First-principles data

Tl3Br2Cl (#71) by r²SCAN+rVV10 → per-atom electron population of the occupied Tl(6s) states 1.9, DOS-weighted average of E − E_VBM over occupied Tl 6s states -3.86 eV, per-atom electron population of the occupied Tl(6p) states 0.8, per-atom electron population of the occupied Br(4p) states 5.4, DOS-weighted average of E − E_VBM over occupied Br 4p states -2.04 eV, per-atom electron population of the occupied Cl(3p) states 5.4
Rb2Cu3FeF12 (#1) by r²SCAN+U → per-atom electron population of the occupied Rb(4p) states 6.0, DOS-weighted average of E − E_VBM over occupied Rb 4p states -8.64 eV, per-atom electron population of the occupied Cu(3d) states 8.9, DOS-weighted average of E − E_VBM over occupied Cu 3d states -3.87 eV, per-atom electron population of the occupied Fe(3d) states 5.5, DOS-weighted average of E − E_VBM over occupied Fe 3d states -6.03 eV
Sc2Rh5In (#55) by r2SCAN → per-atom electron population of the occupied Sc(3d) states 1.8, normalized first moment of the occupied Sc 3d projected density of states about EF -2.35 eV, per-atom electron population of the occupied Rh(4d) states 8.3, normalized first moment of the occupied Rh 4d projected density of states about EF -2.29 eV, per-atom electron population of the occupied In(5s) states 1.1, normalized first moment of the occupied In 5s projected density of states about EF -6.44 eV
ordered Mg0.5Cd0.5S (#12) by r2SCAN → per-atom electron population of the occupied Cd(4d) states 10, DOS-weighted average of E − E_VBM over occupied Cd 4d states -7.54 eV, per-atom electron population of the occupied S(3p) states 5.4, DOS-weighted average of E − E_VBM over occupied S 3p states -1.88 eV